First-principles data

Hf-substituted InGaZnO<sub>4</sub> (R3m, 11.1% of the In sublattice, 1.4×10²¹ cm⁻³), layered Ga/Zn ordering, periodically repeated neutral impurities of C<sub>s</sub> symmetry, r2SCAN lattice of the pure host crystal, spin-orbit coupling not included by TASK on r2SCAN geometries (remark: not checked against measurements; another form is close in energy, and other methods may prefer it) → average energy above the valence band maximum of the Hf d level in the conduction band 5.86 eV, lower edge of the Hf d level in the conduction band relative to the VBM 5.36 eV, high-energy edge of the hafnium d level in the conduction band, measured from the top of the valence band 6.61 eV, occupied fraction of the conduction-band hafnium d level 0.0 %, weight on the Hf site of the Hf d level in the CB 45 %
β-phase Ga<sub>2</sub>O<sub>3</sub> (C2/m) at a doping level of 3.2×10²¹ cm⁻³ (Hf substituting for 8.33% of the Ga atoms), ordered neutral dopants, site CN = 6 (O neighbors), undoped-host lattice (r2SCAN), w/o SOC by HSE06 on r2SCAN geometries (remark: not checked against measurements) → average energy above the valence band maximum of the Hf d level in the conduction band 7.31 eV, lower edge of the Hf d level in the conduction band relative to the VBM 6.91 eV, high-energy edge of the hafnium d level in the conduction band, measured from the top of the valence band 7.84 eV, occupied fraction of the conduction-band hafnium d level 0.0 %, weight on the Hf site of the Hf d level in the CB 58 %